DFT results

amorphous Ga-Zn-O with Ga:Zn = 1:2, O atom (bonded to 1 Ga and 2 Zn; 3.27 Å from the defect) at an O vacancy holding one H (charge +1; as H on metal; the missing O was bonded to 2 Ga and 2 Zn; nearest metals Ga at 1.7 Å, Zn at 2.5 Å, Zn at 2.7 Å, Zn at 3.4 Å and Ga at 3.6 Å) / LAK on r²SCAN geometries (remark: such values missed their lab check; a learned potential made the glass; includes a lasting rearrangement of the glass) / NQCC C_Q for ¹⁷O 4.60 MHz
Si₃H₈ adsorbed on the (10-12) facet of NbSi₂ with Si as the terminating layer / optB88-vdW//rev-vdW-DF2 (remark: the same calculation in rev-vdW-DF2 missed its lab check on binding energies; some starts fell apart, so it may be short-lived) / ΔG_ads (harmonic approximation, 200 °C, 10 Pa) 0.28 eV / ΔG_ads (harmonic approximation, 300 °C, 10 Pa) 0.59 eV / ΔG_ads (harmonic approximation, 400 °C, 10 Pa) 0.89 eV
SrCu₂Sn₂ (C2/m), r2SCAN structure, axes b < c < a / r²SCAN + Boltzmann transport with a constant mean free path (remark: not checked against measurements) / orbital contribution to the transverse MR ratio (3-axis avg., B·λ = 100 T·nm) 1.2 % / orbital contribution to the transverse MR ratio (3-axis avg., B·λ = 1000 T·nm) 35 % / longitudinal orbital magnetoresistance Δρ/ρ at Bℓ = 100 T nm, averaged over three axes 0.54 % / longitudinal orbital magnetoresistance Δρ/ρ at Bℓ = 1000 T nm, averaged over three axes 15 %
the gas-phase dissociation TaClBr4 → TaBr4 + Cl / ωB97M-V//ωB97X-D3(BJ) (remark: not checked against measurements) / bond strength (BDE, 0 K) 3.40 eV
a vacancy of W in free-standing monolayer WSe2 (2H) under 4% biaxial tension / r²SCAN+rVV10 + SOC (remark: such values missed their lab check) / trap level Et − Ev (-/2-) 1.43 eV / trap depth Ec − Et (-/2-) -0.47 eV / position of the -1/-2 defect transition level relative to E_vac -3.83 eV
gas-phase electron-impact dissociative ionization e + RuOBr → RuO⁺ + Br + 2e / PBE0-D3(BJ)//ωB97X-D3(BJ) (remark: not checked against measurements; a ground state's spin is unsure) / thermodynamic threshold energy at 0 K 11.91 eV
gas-phase reaction CH3C(CH2)NC(CH3)NC(CH3)CH3 → CH3C(CH2)NCNC(CH3)CH3 + CH3 / optB88-vdW//PBE0-D3(BJ) (remark: not checked against measurements) / ΔH_rxn at 298 K 311.4 kJ/mol
unsupported 5-cation-layer (111) slab cleaved from ferroelectric o-ZrO₂ (Pca21), polar axis c, with 1 H2O taken up on each face per 46 Å² cell / r²SCAN+rVV10 (remark: not checked against measurements; it may have no barrier to the lower form; only metastable) / polar displacement at the film centre normalised to bulk, projected on the bulk polarisation direction 67 % / in-plane polar displacement of cations relative to anions at the film centre (magnitude) 0.195 Å / cation off-centering with respect to the anion sublattice in the middle of the film, toward the positive face 0.063 Å
atomic B adsorbed on Al-terminated θ-CuAl2(001) / rev-vdW-DF2 / minimum adsorbate–surface B–Cu distance 2.08 Å / minimum adsorbate–surface B–Al distance 2.17 Å
YNiAl (P-62m), r2SCAN structure / DFT-HSE06 / average Fermi velocity 5.29 ×10⁵ m/s
gas-phase reaction MgCpI → MgCp + I / a collision-limit estimate on ωB97M(2)//PBE0-D3(BJ) (remark: not checked against measurements) / maximum possible log10 k∞ at 200 °C, k∞ in s⁻¹ -20.7 / maximum possible log10 k∞ at 300 °C, k∞ in s⁻¹ -14.2 / maximum possible log10 k∞ at 400 °C, k∞ in s⁻¹ -9.7
amorphous Ta₂O₅ with 4.7 OH groups/nm², surface O atom (bonded to H and Ta; donating an H bond to O; 1.2 Å below the surface's top heavy atom; one of 3 alike) / HSE06 ΔSCF on r²SCAN+rVV10 geometries (remark: its lab check passed, but had no case like this; one small patch, and a learned potential made the glass; the surface is metastable, as it has a lower form) / O 1s core ionization energy (vacuum-level reference, calibrated using one measured peak) 535.56 eV / O 1s relative binding energy (substrate line set to zero) 0.25 eV
Pt₅InAs (P4/mmm), r2SCAN structure / LAK + Boltzmann transport with a constant mean free path (remark: the same calculation in r2SCAN missed its lab check; a component's sign depends on the scattering that is assumed) / 295 K ordinary Hall coeff. (low field, B along a, − for electrons, + for holes) -2.29 ×10⁻¹⁰ m³/C / normal Hall coefficient at 295 K in a weak magnetic field parallel to c (negative for n-type conduction) 12.3 ×10⁻¹⁰ m³/C / ordinary Hall coefficient R0 in the weak-field limit at 295 K, averaged over directions (negative for electron-like carriers) 2.57 ×10⁻¹⁰ m³/C
dried amorphous SiO2, with strained, exposed Si and 1.4 free OH per nm², Hf atom (in Cl3Hf; bonded to 3 Cl, and to O of the surface) of reacted HfCl4 (split into Cl3Hf (on O) and Cl (on Si)), coverage 0.69 per nm² / PBEsol ΔSCF on r²SCAN+rVV10 geometries (remark: its lab check passed, but had no case like this; one small patch, and a learned potential made the glass; the surface is metastable, as it has a lower form; its calibration, in a metal, may not carry over; other products may be lower; less sure for a transition metal in a compound) / binding energy Eb of the hafnium 4f7/2 level with respect to the vacuum level of the surface without adsorbates (calibrated to one measured line) 22.99 eV
wurtzite Al₀.₈₃Sc₀.₁₇N containing 4.17 at.% gadolinium relative to total cations, stress-free, one quasi-random Al38Sc8Gd2N48 cell, single domain / DFT-r2SCAN (remark: not checked against measurements) / piezoelectric constant e33 1.84 C m⁻² / piezoelectric constant e31 -0.65 C m⁻² / piezoelectric constant e15 -0.31 C m⁻² / effective piezoelectric stress coefficient e31,f of a clamped film -1.45 C m⁻²
GaN, W interstitial (Wᵢ), net spin 0 μB at charge +4 and 1 μB at charge +3, in a metastable form at charge +3 / HSE06 + one-dimensional multiphonon theory (remark: the carrier changes its orbital on the way; from an extrapolated curve; other routes probably dominate; such values missed their lab check badly, and real capture can be far faster) / electron trapping cross-section at room temperature, direct multiphonon mechanism, trap charge +4 before capture 1.5e-15 cm² / electron trapping cross-section at 150 K, direct multiphonon mechanism, trap charge +4 before capture 5.6e-16 cm² / electron trapping cross-section at 450 K, direct multiphonon mechanism, trap charge +4 before capture 3.5e-15 cm² / direct multiphonon electron capture coefficient at room temperature for the defect in charge state +4 4e-08 cm³/s / thermal activation energy of σn near 300 K, electron capture at q = +4 0.05 eV